{"formula": "transition state of the gas-phase oxygen transfer PtCl2(CO)2 + N2O → PtOCl2(CO)2 + N2", "case": "along the triplet reaction path", "xc": "ωB97X-D3(BJ)", "length of the breaking N–O bond [Å]": 1.32, "Mayer bond order (MBO) of the N–O bond being broken": 1.09, "distance between the Pt and O atoms of the bond being made [Å]": 2.09, "MBO of the forming Pt–O bond": 0.46}
{"formula": "the transition state of the gas-phase oxygen transfer Mo(EtCp)2 + N2O → MoO(EtCp)2 + N2", "case": "singlet path", "xc": "ωB97X-D3(BJ)", "length of the breaking N–O bond [Å]": 2.00, "Mayer bond order (MBO) of the N–O bond being broken": 0.34, "distance between the Mo and O atoms of the bond being made [Å]": 1.91, "MBO of the forming Mo–O bond": 1.27}